r²SCAN run on heavily Mo-doped ZnO (P6₃mc) at a doping level of 8.8×10²⁰ cm⁻³ (2.08% of Zn replaced), without spin-orbit coupling, periodic arrangement of neutral dopant atoms, undoped bulk r2SCAN cell dimensions (remark: not checked against measurements) finished: band velocity renormalization v/v_undoped at the Fermi surface (corrected for Brillouin-zone folding) = 0.96, spectral weight retained by the unfolded band at E_F = 95 %, Mo-projected weight of the band at E_F = 1.7 %, fraction of the band on the replaced host atom prior to doping, at the Fermi surface = 0.9 %
HSE06 run on tetragonal SrTiO3 [I4/mcm], vacancy of Sr, charge -1, spin 1/2, about C1 symmetry, nucleus: Sr with 12 O at 2.63 to 2.88 Å, 2.78 Å from the atom with the most spin (remark: this charge is never the stable one; some of the distortion may be the host's own; the isotropic part lacks core polarization) finished: ⁸⁷Sr A-tensor principal component with the smallest absolute value = 1.19 MHz, strontium-87 hyperfine tensor eigenvalue with the middle absolute value = 1.25 MHz, strontium-87 hyperfine tensor eigenvalue with the largest absolute value = 1.28 MHz
rev-vdW-DF2 run on Cl_Si defect 0.5 Å beneath the Si/Ti-terminated (131) surface of C54 TiSi2, off-site relaxation of Cl, indices for a cell with a < b < c (remark: this method missed its lab check on pure metals; metastable, as the impurity lies lower away from the site) finished: substitution energy of Cl for Si (Cl referenced to gas-phase HCl minus ½ H2, Si to solid Si) = 0.31 eV, segregation energy E_seg with respect to the same type of site at a depth of 4.6 Å (negative if this site is favoured) = -1.24 eV
r²SCAN+rVV10 run on monoclinic (P21/c) ZrO2 with Ca on 3.12% of the cation sites and compensating vacancies on 1.56% of the O sites, clamped to the polar phase's (111) plane at +1% biaxial strain, in its own lowest orientation, one quasi-random Zr31CaO63 cell finished: average transverse effective charge Z*_T of Ca = 2.61 e, average transverse effective charge Z*_T of Zr = 5.29 e, average transverse effective charge Z*_T of O = -2.64 e